{"formula": "gas-phase dissociative electron attachment e⁻ + Ti(NMe2)2(OH) → Ti(NMe2)(OH)⁻ + NMe2", "xc": "ωB97M-V//ωB97X-D3(BJ)", "remark": "not checked against measurements", "thermochemical onset at 0 K [eV]": 3.08}
{"formula": "cyclo[C(CHC)CH(O)CHCHCHCH]* + O* → cyclo[C(CHC)CH(O)CCHCHCH]* + OH* on Ru(10-15)", "xc": "rev-vdW-DF2", "remark": "not checked against measurements", "reaction energy relative to isolated adsorbed species, without coadsorbate interactions [eV]": 0.87}
{"formula": "Si–N bond cleavage in Si(NH2)2(OH)-NHSiH3 (silicon nitride cluster model) via acid hydrolysis with aqueous H3O⁺", "case": "3 additional explicit water molecules, 1 M etchant, associative mechanism", "xc": "ωB97M-V/SMD//B3LYP-D4", "remark": "this method missed its lab check", "electronic complexation energy (reactant complex minus separated reactants) [kJ mol⁻¹]": -88.6, "electronic energy of the Si–O bond-forming first transition state with respect to the separated reactants [kJ mol⁻¹]": -78.9, "ΔEel (separated reactants → INT1 adduct) [kJ mol⁻¹]": -100.4, "electronic energy of TS2 (3 H transfers) relative to the separated reactants [kJ mol⁻¹]": -74.8, "E_elec rel. to isolated reactants (2nd intermediate, adduct) [kJ mol⁻¹]": -153.4, "relative electronic energy of TS3 (Si–O bond forming, separated reactants = 0) [kJ mol⁻¹]": -107.7}
{"formula": "alpha-GeTe", "case": "Mo_{Ge}", "xc": "DFT-HSE06", "Mo–Te nearest-neighbour bond length for charge +1 [Å]": 2.82, "Mo off-site displacement, q = +1 [Å]": 0.31, "Mo–Te nearest-neighbour bond length for charge 0 [Å]": 2.85, "Mo off-site displacement, q = 0 [Å]": 0.27}